With HISS+SOC, we obtain for CN3Ta4 (space group Pm, monoclinic) an average DOS within approximately ±0.2 eV of the Fermi level of 0.327 states/eV per atom.

Calculations on B2 VRu (space group Pm-3m) with HISS yield an average DOS within approximately ±0.2 eV of the Fermi level of 1.111 states/eV per atom and an average vF of 4.313 10⁵ m/s.

With r²SCAN, we obtain for C3GeSi4 (space group Pmm2, orthorhombic) (at 3 GPa) an average DOS within approximately ±0.2 eV of the Fermi level of 0.094 states/eV per atom.

With optPBE-vdW, we obtain for Ag4Sc (space group I4/m, tetragonal) an average DOS within approximately ±0.2 eV of the Fermi level of 0.391 states/eV per atom.

Calculations on AlAs5B4 (space group R3m, rhombohedral) with GFN1-xTB (tight binding) yield an average DOS within approximately ±0.2 eV of the Fermi level of 0.058 states/eV per atom.

With r2SCAN+rVV10, we obtain for FeLa3Sn (space group P4mm, tetragonal) an average DOS within approximately ±0.2 eV of the Fermi level of 0.499 states/eV per atom.

With r²SCAN, we obtain for Ga6MgZn (space group P4/mmm, tetragonal) an average DOS within approximately ±0.2 eV of the Fermi level of 0.322 states/eV per atom.

Calculations on BiLiZr (space group P4/nmm, tetragonal) (on the lattice of ScZrBi) with r²SCAN yield an average DOS within approximately ±0.2 eV of the Fermi level of 0.860 states/eV per atom.